compound  symmetry  case  functional  remark  result
Sr2Ti2O5  P4/mmm  neutral Ti vacancy, 36-atom cell, from the pure elements  SOGGA11  doubtful: it includes the strain energy of another functional's geometry  energy of formation 2.39 eV
3R β-CuCNS  -  vanadium-for-Cu substitution, 6.25% V  PBEsol+SOC  -  net spin magnetic moment per cell 4.001 Bohr magnetons; maximum local spin moment 2.713 Bohr magnetons; maximum absolute local orbital moment 0.138 Bohr magnetons